According to GGA-PBEsol, IrBiSe [P213] (under uniaxial strain of +1.6% in the [111] direction) has a reciprocal of the direction-averaged inverse hole effective mass of 0.335 m_0, an E_strain of 2.675 meV per atom and an applied uniaxial stress (σ > 0 for tension) of 2.615 GPa.

According to LDA, C10H6S2 [P-1] (external pressure of 1 GPa) (remark: doubtful) has a reciprocal of the direction-averaged inverse hole effective mass of 2.923 m_0.

At the r²SCAN level, Ba2Hf2ZrO8 [C2/m] (remark: doubtful) shows a reciprocal of the direction-averaged inverse hole effective mass of 3.120 m_0.

According to GGA-PBEsol, Pb4Zr3TiO12 [P4/mmm] (external pressure of 2 GPa) has a reciprocal of the direction-averaged inverse hole effective mass of 0.441 m_0.

At the GGA-PBEsol level, LiNbO2 [P63/mmc] (-2.4% uniaxial strain along [11-20]) shows a reciprocal of the direction-averaged inverse hole effective mass of 0.674 m_0, an E_strain of 7.556 meV per atom and an applied uniaxial stress (σ > 0 for tension) of -10.52 GPa.

According to GGA-PBEsol, CsLaS2 [R-3m] (remark: doubtful) has a reciprocal of the direction-averaged inverse hole effective mass of 0.763 m_0.

At the GGA-PBEsol level, Ba2CaSb2 [P-3m1] shows a reciprocal of the direction-averaged inverse hole effective mass of 0.238 m_0.

At the r²SCAN level, hemusite (Cu6SnMoS8) shows a reciprocal of the direction-averaged inverse hole effective mass of 0.522 m_0.

At the optB88-vdW level, C3H5AuClN [P21/m] shows a reciprocal of the direction-averaged inverse hole effective mass of 3.670 m_0.

According to TASK, BaBi2O4 [R-3m] has a reciprocal of the direction-averaged inverse hole effective mass of 1.218 m_0.

According to vdW-DF2, MnPtO4 [C2/m] (remark: doubtful) has a reciprocal of the direction-averaged inverse hole effective mass of 1.112 m_0.

At the PBEsol+D3(BJ) level, Sr2TeI2 [R-3m] shows a reciprocal of the direction-averaged inverse hole effective mass of 0.520 m_0, an arithmetic mean of the Voigt and Reuss shear moduli of 11.17 GPa, an E_VRH of 28.60 GPa, a stiffness matrix element C11 of 40.34 GPa and a stiffness matrix element C12 of 11.96 GPa.